Calculated properties

When Ni(tmeda) adsorbed on Al-terminated NiAl(100) (tmeda: tetramethylethylenediamine) is calculated with RPBE//rev-vdW-DF2 (remark: the same calculation in rev-vdW-DF2 missed its lab check), the formation energy relative to Ni(s), CH4(g), NH3(g) and H2(g) is 6.34 eV.
We ran rev-vdW-DF2 on PF3-precovered Ir(111) (2.9 PF3 per nm²) with adsorbed C2H5 (1.03 nm² cell) (remark: this method missed its lab check on clean surfaces) and found that its formation energy ΔE_f with respect to gaseous CH4 and H2 is 0.75 eV and its adsorption energy difference from the bare surface (positive if weaker) is -0.02 eV.
When interstitial O2 in amorphous In-Zn-O (In:Zn = 1:1) (at a site beside a void where it rests at charge 0 as a triplet O2 molecule, with O bonded to In at 2.58 Å, and O bonded to Zn at 2.19 Å, Fermi level at the conduction band minimum, against O2 gas) is calculated with HSE06 (remark: a learned potential made the glass; not checked against measurements, and a related check on crystals missed; without dispersion; one site in one model; includes a lasting rearrangement of the glass), the E_form, charge state -1 is 1.06 eV.
We ran optB88-vdW//rev-vdW-DF2 on C6H6-precovered Mo(321) (1.2 C6H6 per nm²) with adsorbed CH3O (1.67 nm² cell) (remark: the same calculation in rev-vdW-DF2 missed its lab check on clean surfaces) and found that its formation energy w.r.t. CH4(g) + H2O(g) + H2(g) is -0.92 eV.
We ran RPBE//rev-vdW-DF2 on surface-bound Al(CH3CH(CH2)CH3)2 on RuAl (110), Al/Ru-terminated (remark: the same calculation in rev-vdW-DF2 missed its lab check) and found that its energy of formation from Al(s), CH4(g) and H2(g) is 5.69 eV.
We ran HSE06 on an extra oxygen atom in an interstitial position near the SiO2/SiC(11-20) boundary (4H polytype) (1.4 Å into the 4H-SiC from interface 1, bonded to 2 Si at charge +2, bonded to 3 Si at charge -2, Fermi level at the VBM of 4H-SiC, against O2 molecules) (remark: one site in one model; includes a wider rearrangement of the stack; the defect moves or rebonds away from this site; not checked against measurements) and found that its E_form(q = 0) is -1.02 eV, its E_form(q = -1) is 2.72 eV and its E_form(q = -2) is 5.97 eV.
We ran RPBE//rev-vdW-DF2 on Zr(CH3CH(CH2)CH3)F3 adsorbed on Al-terminated D023-ZrAl3(110) (remark: the same calculation in rev-vdW-DF2 missed its lab check) and found that its formation energy relative to Zr(s), CH4(g), HF(g) and H2(g) is -2.52 eV.
When H interstitial near the interface between Al2O3 and In-terminated InAs(001) (1.0 Å into the InAs from interface 2, the lower cation-terminated (001) face of InAs against Al2O3, bonded to 1 O at charge +1, bonded to 1 In at charge -1, Fermi level at the VBM of InAs, against H2 molecules) is calculated with HSE06 (remark: one site in one model; not converged with the cell's size; its depth differs with its charge; not checked against measurements), the E_form(q = -1) is 1.53 eV.
We ran DD-PBE0 on interstitial Cl in amorphous In-Ga-Zn-O with an In:Ga:Zn atomic ratio of 5:1:3 (at a site where it rests at charge -1 as a chloride ion, with Cl bonded to Zn at 2.32 Å, In at 2.64 Å, Zn at 2.69 Å, Zn at 2.76 Å, Fermi level at the conduction band minimum, against ½Cl2) (remark: a learned potential made the glass; not checked against measurements; one site in one model; includes a lasting rearrangement of the glass) and found that its E_form, charge state -1 is -1.47 eV.
We ran RPBE//rev-vdW-DF2 on CHOH adsorbed on Ru(10-15) precovered with 1.2 chd per nm² (1.69 nm² cell, chd: 1,3-cyclohexadiene) (remark: the same calculation in rev-vdW-DF2 missed its lab check on clean surfaces) and found that its formation energy w.r.t. CH4(g) + H2O(g) + H2(g) is 1.51 eV.
When V_O near the Si2N2O/Si(001) interface (4.5 Å into the amorphous Si2N2O from interface 1, at a site bonded to 2 Si, Fermi level at the VBM of Si, against O2 molecules) is calculated with HSE06 (remark: one site in one model; not checked against measurements), the E_form(q = 0) is 4.45 eV.
When SiHI2 coadsorbed with a pre-existing acetylacetonate adlayer (1.9 acac per nm²) on a Ni/Si-terminated NiSi(111) slab (1.54 nm² cell, acac: acetylacetonate) is calculated with rev-vdW-DF2 (remark: this method missed its lab check on clean surfaces), the formation energy w.r.t. HI(g) + SiH4(g) + H2(g) is -2.49 eV.